DFT results

Crystal; Space group; System; Functional; Remark; Result; experiment
In4ScY2La(11-20) surface; R-3m, #166; film thickness 13.1 Å; HSE06; -; density of states within about 0.2 eV of the Fermi level 0.595 states/eV per atom; -
ordered AlP0.25As0.75; Pm, #6; neutral point defect Al(P), supercell of 32 atoms; HSE06; -; "mean outward shift of the defect site's first shell of neighbours 0.176 Å; largest shift of a host atom 0.209 Å"; -
ordered Mg0.125Cd0.875O; P3m1, #156; -; HISS; -; "calculated widest gap near the Fermi level 2.236 eV; calculated gap between filled and empty levels 2.236 eV"; -
wurtz-stannite CdAg2SiS4; -; point defect Nb(Cd), 1/4 substitution; LDA; doubtful: it includes the strain energy of another functional's geometry; substitution energy 1.67 eV; -
Co3Fe4(0001) surface; R-3m, #166; film thickness 17.0 Å; HSE06; -; magnetic moment 2.53 μB/atom; -
Li8N2Te; I41md, #109; point defect Br(Te), 1/4 substitution; PBEsol; doubtful: this method may have relaxed the cell to another structure than the given one; "net spin moment of the cell 0.444 μB; largest spin moment on one atom 0.011 μB"; -
In2CuAsTe2(100) surface; I-4m2, #119; film thickness 4.4 Å; PBEsol; -; surface energy 0.38 J/m2; -
Co5Pt3Ni6; P3m1; Al substituting for Ni (site 5 of 6), 16.7% Al; r²SCAN+rVV10; -; "density of states within about 0.4 eV of the Fermi level 0.937 states/eV per atom; spin polarisation near the Fermi level -65.43 %; net spin moment of the cell 13.4 μB; largest spin moment on one atom 2.082 μB"; -
Ni3Pt3Mo(0001) surface; P63/m, #176; film thickness 6.4 Å; HSE06; doubtful: it includes the strain energy of another functional's geometry; surface energy 1.90 J/m2; -
Mg2Zn3S2Te3; R3m; -; PBEsol; -; hole mass (harmonic mean over directions) 0.277 m_e; -
D019 Co3Mo; -; -; LDA; -; "density of states within about 0.4 eV of the Fermi level 0.959 states/eV per atom; largest spin moment on one atom 0.012 μB"; -
SrCaPtAu; F-43m; (110) surface, 7.6 Å film; r2SCAN; -; "mean distance to the nearest neighbour 3.057 Å; distance between the film's outermost nuclei 5.551 Å; shortest distance between two atoms 2.944 Å"; -
Pd2Ca2Ge(010) surface; C2/c, #15; film thickness 11.2 Å; HSE06; -; work function 3.37 eV; -
WNb3C4(11-20) surface; R-3m, #166; film thickness 7.8 Å; r2SCAN; -; "mean distance to the nearest neighbour 2.117 Å; distance between the film's outermost nuclei 6.418 Å; shortest distance between two atoms 2.018 Å"; -
Ag3Pt; Pm-3m, #221; point defect Fe(Pt), 1/8 substitution; PBEsol; -; "density of states within about 0.4 eV of the Fermi level 0.429 states/eV per atom; spin polarisation near the Fermi level -31.30 %; net spin moment of the cell 3.235 μB; largest spin moment on one atom 3.207 μB"; -
Mg4In4Sn; I4/mmm; -; HSEsol; -; calculated band gap 0.00 eV; -
In3Se4; C2/m, #12; -; optB88-vdW; -; calculated band gap 0.00 eV; In3Se4 (phase not stated): optical gap = 0.55 eV (approximate, self-doped n-type)
Sn3Ag2Ba; P6/mmm, #191; -; r2SCAN; -; density of states within about 0.4 eV of the Fermi level 0.373 states/eV per atom; -
BeZnTe2; Pmc21; -; mTASK; -; calculated smallest direct gap 3.066 eV; -
Al8In(001) surface; I4/mmm, #139; film thickness 6.0 Å; LDA; -; work function 4.59 eV; -
Ni2Ir5Fe2; C2/m, #12; -; PET-OMat-S (machine-learned potential); not the ground state; bulk modulus 208 GPa; -
gray tin (tin); -; point defect Co(Sn), 1/32 substitution; r²SCAN+rVV10; -; largest spin moment on one atom 1.872 μB; -
Mg5Zn4Al4; I4/m; (101) surface, 7.6 Å film; r2SCAN; doubtful; density of states within about 0.2 eV of the Fermi level 0.377 states/eV per atom; -
Ru2CaBSi2; P4/mmm, #123; -; r2SCAN; -; density of states within about 0.4 eV of the Fermi level 0.303 states/eV per atom; -